DFT results

Sr2CaPbSe4 [P4/mmm] by r2SCAN+rVV10 => magnetic moment per atom 0.00 Bohr magnetons per atom
CuMg4Y(230) surface [Cmmm] by r2SCAN meta-GGA => work function φ 3.68 eV
Pd3CuO4 [Pmna], temperature: 300 by Boltzmann equation in PET-MAD, on a structure that the potential relaxed and DFT didn't => orientationally averaged κ_ph at T = 300 K from the BTE with MLIP force constants 36.30 W/m·K, largest principal value of the lattice thermal conductivity tensor at 300 K (machine learning interatomic potential, phonon BTE) 39.95 W/m·K, MLIP-BTE phonon thermal conductivity at 300 K, minimised over all directions 30.71 W/m·K, κ_L anisotropy (max/min) at 300 K from the phonon BTE with an ML potential 1.30, direction-averaged LTC in the isotopically pure limit at 300 K (MLP-based phonon BTE) 38.43 W/m·K, mean ratio of phonon linewidth to phonon frequency at 300 K from the Boltzmann equation with MLIP force constants 0.70 %
V3SnO8 [P1] by r2SCAN+U => volume per atom 10.3 Å³/atom
BaCsP [P4/nmm] by r2SCAN+rVV10 => magnetic moment per atom 0.00 Bohr magnetons per atom
CaB2C16 [Cmmm] by r2SCAN, Reuss's bound at 300 K => bulk modulus (Reuss bound) at 300 K calculated with r²SCAN 47.5 GPa
In3TlS3 [Pnnm], temperature: 300 by derived from AMSET without the carriers' screening of phonons (r2SCAN's bands fitted to HSE06's, with spin-orbit coupling), and from the phonons' Boltzmann equation (r2SCAN) => ZT_max (n-type, T = 600 K, κ_ph scaled from 300 K) 0.52
pyrochlore Y2Ge2O7 [Fd-3m] by HSE06 hybrid DFT => BTE-calculated κ_latt in the direction of easiest heat flow at 300 K (DFT-HSE06) 6.33 W/m·K
LuCu2InTe4 [I-4] by HSE06 hybrid DFT => computed minimum direct band gap 1.64 eV
V2BeSi3 [C2221] by r2SCAN meta-GGA => enthalpy of formation -0.34 eV/atom
AuIr9Zr8Sc2Sb10(010) surface [Cm] by r2SCAN+rVV10 (remark: may be polar) => surface energy 1.86 J/m^2
K3OI [Pm-3m], temperature: 900, bands: hse06, carriers: holes, doping: 19 by strained cells' levels (r2SCAN, without spin-orbit coupling) => valence-band deformation potential 1.9 eV
GeSi4O2S4 [I-4m2] by r2SCAN meta-GGA => magnetic moment per atom 0.00 Bohr magnetons per atom
AlGaHgSiAs4(110) surface [Pc] by r2SCAN meta-GGA => surface energy 0.50 J/m^2
BeAl2C2 [R3m] by r2SCAN meta-GGA => enthalpy of formation -0.20 eV/atom
zirconium nitride [P63/mmc] by r2SCAN+rVV10 => photon-energy span of the hyperbolic band 0.27 eV, C* value in CIELAB colour space 10, L* 64, CIELAB a* 9, CIELAB yellow-blue coordinate b* 4, minimum plasma energy over polarizations 3.51 eV
B8AsP [R3m] by r2SCAN+rVV10 => calculated density 3.29 g cm⁻³, energy relative to the most stable decomposition products 33 meV atom⁻¹, cohesive energy per atom 5.95 eV/atom
Cs3AsTe3 [R3m], temperature: 300 by Boltzmann equation in the hybrid HSE06 => average lattice thermal conductivity at 300 K from the Boltzmann transport equation (HSE06) 0.25 W/m·K, HSE06 Boltzmann-transport lattice thermal conductivity κ_l along the poorest-conducting direction at 300 K 0.16 W/m·K, max-to-min anisotropy ratio of the phonon thermal conductivity at 300 K from HSE06 BTE calculations 2.62, mean relative phonon linewidth at 300 K (BTE, HSE06) 6.61 %, coherence (tunnelling) conductivity normalised to total κ_L at 300 K (HSE06 + BTE) 22.99 %
GaHf4ScSb2 [I4/mcm] by r2SCAN+rVV10 => enthalpy of formation -0.67 eV/atom
CdTe3 [Im-3m], (411) surface by r2SCAN+rVV10 => valence band maximum below the vacuum level 5.15 eV
Ru3CuO12 [R3c] by r2SCAN+U (remark: the magnetic order is undecided) => maximum on-site magnetic moment 0.15 μ_B, saturation magnetic polarisation J_s 0.04 T
CuLaPO [P4/nmm] by r2SCAN+rVV10 => rigidity modulus 52 GPa, Young's modulus of elasticity 131 GPa
Nb3Ba2O9 [P-3m1] by r2SCAN meta-GGA => magnetic moment per atom 0.00 Bohr magnetons per atom
ordered SnTe0.2S0.8 [Cmc21], temperature: 600, bands: hse06, carriers: holes, doping: 19 by r2SCAN's bands fitted to HSE06's (with spin-orbit coupling) => band-gap energy of the bands employed, from HSE06 with spin-orbit coupling (SOC) 0.98 eV
Fe5O8 [Cc] by r2SCAN+U => magnetic moment per atom 0.00 Bohr magnetons per atom
Ni5CoFe2 [I4/mmm] by phonons alone in PBEsol, with the spins held in order, at 300 K => resistivity due to electron-phonon scattering at 300 K 2.05 μΩ·cm, phonon-limited electron mean free path at 300 K 68.0 nm
PbIn3Ni4TiZr3Li3 [Cm], temperature: 300, bands: hse06, carriers: holes, doping: 19 by AMSET without the carriers' screening of phonons (r2SCAN's bands fitted to HSE06's, with spin-orbit coupling) => AMSET hole drift mobility at T = 300 K 104 cm² V⁻¹ s⁻¹, hole drift mobility along the second-best axis at T = 300 K from AMSET 86 cm² V⁻¹ s⁻¹, fraction of hole scattering due to polar phonons in the pure crystal at 300 K 89 %, hole POP scattering rate at 300 K (undoped crystal) 18.6 per ps, hole drift mobility μ computed using AMSET at a carrier density of 10¹⁹ cm⁻³ and 300 K 73 cm² V⁻¹ s⁻¹, σ (p = 10¹⁹ cm⁻³, 300 K, AMSET) 117 S/cm
TmAgTe2 [P-3m1] by PBEsol, with HSE06's band energies => hole weighted mobility μ_w (mobility × DOS mass^(3/2)) 73 cm² V⁻¹ s⁻¹, μ_h ⊥ c (tetragonal, trigonal or hexagonal) 180 cm² V⁻¹ s⁻¹
Tl4HgNb2O8 [C2/m] by HSE06 hybrid DFT => volume per atom 22.7 Å³/atom
CsMg2BiSe [Cmcm] by r2SCAN+rVV10 => volume per atom 33.2 Å³/atom
Bi3Rh2CoHf3 [Imm2] by r2SCAN meta-GGA => volume per atom 20.9 Å³/atom
Ru2TiO6 [P42/mnm] by r2SCAN meta-GGA => rigidity modulus 103 GPa, Young's modulus of elasticity 272 GPa